{"compound": "tin incorporated on the nickel sublattice at the Σ5 (310) symmetric tilt grain boundary about [001] in CsCl-type NiAl", "system": "with 1.29 solute atoms per square nanometre", "method": "DFT-r2SCAN", "shortest tin-nickel distance [Å]": 2.36, "shortest tin-aluminum distance [Å]": 2.71, "Δδn (normal expansion, relative to clean GB) [Å]": 0.12}